Calculated properties

## interstitial H near the SiO₂/Si₀.₇₅Ge₀.₂₅(001) interface, with Si₀.₇₅Ge₀.₂₅ strained to match Si, host a-SiO₂, depth from interface 1: 5.6 Å, bonded neighbors: 1 O at q = +1, 1 Si at q = -1
r2SCAN results
remark: one site in one model; its depth differs with its charge; the same calculation in HSE06 missed its lab check
disproportionation energy U_eff for 2 D^q → D^(q+1) + D^(q−1), q = 0: -1.17 eV

## interstitial H near the interface of amorphous HfO2 on amorphous InGaZnO4, 5.4 Å into the amorphous InGaZnO4 from interface 2, bonded to 1 O at charge +1, bonded to 1 O at charge -1
HISS results
remark: one site in one model; the H stays a proton, with its electrons on the stack's own atoms; its depth differs with its charge; the same calculation in HSE06 missed its lab check
disproportionation energy U_eff for 2 D^q → D^(q+1) + D^(q−1), q = 0: -1.36 eV

## O_i near the a-Al₂O₃/a-InGaZnO₄ interface, 3.9 Å into the amorphous InGaZnO4 from interface 1, bonded to 1 Ga + 2 O at charge +2, bonded to 1 Ga + 2 In at charge -2
HISS results
remark: one site in one model; the same calculation in HSE06 missed its lab check
disproportionation energy U_eff for 2 D^q → D^(q+1) + D^(q−1), q = -1: 0.26 eV

## V_O near the a-HfO₂/a-In₃GaZn₂O₈ interface, site with 1 Ga, 1 Hf and 1 Zn neighbors in amorphous In₃GaZn₂O₈, 0.5 Å away from interface 1
HISS results
remark: one site in one model; a lower structure may be missing; the same calculation in HSE06 missed its lab check
disproportionation energy U_eff for 2 D^q → D^(q+1) + D^(q−1), q = +1: -1.31 eV

## interstitial H near the interface of Si₃N₄ with Al₀.₂₅Ga₀.₇₅N of either polarity, N-face (0001̄) Al₀.₂₅Ga₀.₇₅N/Si₃N₄ interface 2, 5.8 Å on the Al₀.₂₅Ga₀.₇₅N side, bonded to 1 N in charge state +1, to 3 Al in charge state -1
HISS results
remark: one site in one model; the H stays a proton, with its electrons on the stack's own atoms; its depth differs with its charge; the same calculation in HSE06 missed its lab check
disproportionation energy U_eff for 2 D^q → D^(q+1) + D^(q−1), q = 0: -2.91 eV

## N_O in a-In₂O₃, O site, originally CN = 4 with r(O–In) = 2.09, 2.14, 2.21, 2.27 Å
HSE06 results
remark: a learned potential made the glass; not checked against measurements, and a related check on crystals missed; a single hole may be bound too weakly; one site in one model
effective U of the defect: -0.78 eV

## H_i near the a-Al₂O₃/a-InGaZn₄O₇ interface, host a-InGaZn₄O₇, depth from interface 1: 2.2 Å, bonded neighbors: 1 O at q = +1, 2 Ga at q = -1
HSE06 results
remark: one site in one model; this method missed its lab check
disproportionation energy U_eff for 2 D^q → D^(q+1) + D^(q−1), q = 0: -3.95 eV

## an N vacancy near the interface of Al2O3 on GaN(0001), 1.5 Å into the GaN from interface 1, the Ga face, (0001), of GaN against Al2O3, at a site bonded to 4 Ga
HSE06 results
remark: one site in one model; the defect moves or rebonds away from this site; includes a wider rearrangement of the stack; this method missed its lab check
disproportionation energy U_eff for 2 D^q → D^(q+1) + D^(q−1), q = +1: 2.98 eV
disproportionation energy U_eff for 2 D^q → D^(q+1) + D^(q−1), q = 0: -1.17 eV

## Si dangling-bond defect of the Si_2O≡Si type near the interface of HfSiO₄ on Si(001), 0.7 Å deep in Si, interface 1, top HfSiO₄/Si(001) interface
HISS results
remark: one site in one model; the same calculation in HSE06 failed its lab check
disproportionation energy U_eff for 2 D^q → D^(q+1) + D^(q−1), q = 0: 0.90 eV

## an O vacancy near the interface of SiO2 on the polar faces of GaN, 0.7 Å into the amorphous SiO2 from interface 1, the Ga face, (0001), of GaN against SiO2, at a site bonded to 2 Ga + 1 Si
TASK results
remark: one site in one model; the same calculation in HSE06 missed its lab check
disproportionation energy U_eff for 2 D^q → D^(q+1) + D^(q−1), q = +1: -0.54 eV
disproportionation energy U_eff for 2 D^q → D^(q+1) + D^(q−1), q = 0: 1.74 eV

## regular C-C bond near the interface of SiO₂ with the (0001) and (000-1) faces of 4H-SiC (model 4), 1.1 Å into the 4H-SiC from interface 1, the Si face, (0001), of 4H-SiC against SiO2, at a site bonded to 1 C + 3 Si
HISS results
remark: one site in one model; the defect moves or rebonds away from this site; the same calculation in HSE06 missed its lab check
disproportionation energy U_eff for 2 D^q → D^(q+1) + D^(q−1), q = +1: -1.86 eV
disproportionation energy U_eff for 2 D^q → D^(q+1) + D^(q−1), q = 0: 5.31 eV

## SiO₂/Si(111), Si dangling bond (backed by three Si, a centre of the Pb family) near the interface, 0.9 Å from interface 2 on the Si side
r2SCAN results
remark: one site in one model; the same calculation in HSE06 failed its lab check
disproportionation energy U_eff for 2 D^q → D^(q+1) + D^(q−1), q = 0: 0.84 eV